DFT results

## α-aluminum fluoride in R-3c, #167, Fe dopant on an Al site
r2SCAN results
local moment on the Fe atom (charge 0, in its PAW sphere): 4.31 μB
local moment on the Fe atom (charge -1, in its PAW sphere): 3.72 μB

## zirconia (ZrO2) in P42/nmc, #137, Fe interstitial
r2SCAN results
remark: a lower state may be missing
local moment on the Fe atom (charge +4, in its PAW sphere): 1.71 μB
local moment on the Fe atom (charge +3, in its PAW sphere): 0.94 μB
local moment on the Fe atom (charge +1, in its PAW sphere): 2.89 μB
local moment on the Fe atom (charge 0, in its PAW sphere): 2.26 μB